Simulation summary

We ran DFT (PBEsol) on SrAl2O4 in Ama2 (remark: doubtful) and found that its hole effective mass (harmonic mean over directions) is 2.018 m0.